HISS gives FeBi2F8 (100) (C2/m) (9.3 Å thick) a total magnetic moment per atom of 0.36 μB/atom.
MVS predicts that a (11-20) thin film of Gd2O3 (thickness ~7 Å, La replacing the outermost Gd atoms) has a total magnetic moment per atom of 1.40 μB/atom.
r²SCAN+rVV10 gives Mn9Si2Ge (P-3m1) a total magnetic moment per atom of 2.09 μB/atom.
GGA-PBEsol gives WFePt2 (110) (P4/mmm) (5.8 Å thick) a total magnetic moment per atom of 0.78 μB/atom.
HISS gives Li2EuGeS4 (100) (I-42m) (13.0 Å thick) a total magnetic moment per atom of 0.88 μB/atom.
r²SCAN predicts that a (11-20) thin film of RhCo3Pt (~8 Å thick) has a total magnetic moment per atom of 1.45 μB/atom.
HSE predicts that Co2PtNi (100) (I4/mmm) (7.2 Å thick) has a total magnetic moment per atom of 1.38 μB/atom.
SCAN+rVV10 gives Pd3Ni (P63/mmc) a total magnetic moment per atom of 0.53 μB/atom.
HSE gives Fe2Ga2S5 (P-3m1) (remark: not the ground state) a total magnetic moment per atom of 0.89 μB/atom.
HISS predicts that a (001) thin film of FeCoNi (thickness: approx. 11 Å, indexing: ordered cell, substitution: Cu for outermost Fe) has a total magnetic moment per atom of 1.59 μB/atom.
GGA-PBEsol gives the (0001) surface of Mn3N2 (R-3c) (9.1 Å film) a total magnetic moment per atom of 0.88 μB/atom.
MVS predicts that the (100) surface of BaCuCrAs2 (I-4m2) (6.1 Å film) (remark: doubtful: the cells may differ in a second way, such as a distortion that only some of them made, so their differences needn't come from the stated change) has a total magnetic moment per atom of 0.59 μB/atom.